{"formula": "amorphous GaZnO_x (Ga/Zn = 5/1)", "case": "O atom (bonded to 2 Ga and 1 Zn; 2.37 Å from the defect) at an O vacancy (charge +2; the missing O was bonded to 3 Ga; nearest metals Ga at 1.8 Å, Ga at 2.4 Å, Ga at 2.6 Å, Ga at 2.9 Å and Ga at 3.3 Å)", "xc": "HSE06 on r2SCAN geometries", "remark": "such values missed their lab check; a learned potential made the glass; includes a lasting rearrangement of the glass", "¹⁷O quadrupole coupling C_Q (eQV_zz/h) [MHz]": 6.09}